First-principles data

orthorhombic RbKO (rubidium potassium oxide) in Pnma, no. 62 by r²SCAN => volume 21.2 A^3/atom
monoclinic MgMn₃Au₂Te₁₂ (magnesium manganese gold telluride) in P2₁, no. 4 by r²SCAN (remark: the magnetic order is undecided) => net magnetization 0.00 Bohr magnetons per atom
rhombohedral Y₃Pd₂ intermetallic in R-3, no. 148, (21-31) face by r²SCAN => specific surface energy 1.08 J/m2
monoclinic Li₅Mo₇N₁₂ (lithium molybdenum nitride) in C2/m, no. 12 by r²SCAN (remark: the magnetic order is undecided) => FM stabilisation energy against the most favourable competing order 2 meV per magnetic atom